- Heusler Ni<sub>2</sub>CuSn, -3% biaxial strain in the (111) plane, other dimensions held: HSEsol calculated band gap 0.00 eV
- Sc<sub>8</sub>Pt<sub>4</sub>Cu<sub>2</sub>ZnCd in P2/m, -2.4% biaxial strain in the (001) plane, other dimensions held: HSE06 calculated band gap 0.00 eV